Calculated properties

Compound	System	Functional	net Bader charge on the Hf atom [e]	Q_Bader(ligands, total) [e]	Displacement of the Hf atom away from the surface [Å]	Shortest bond length between the Hf atom and the surface [Å]	N_b(Hf–surface), remaining
(-111) HfF4	top Hf atom (originally bonded to 6 F) carrying 2 CH3 (the surface has 2 F fewer), 1.78 nm² cell	r2SCAN+rVV10	2.65	-1.06	0.04	2.06	4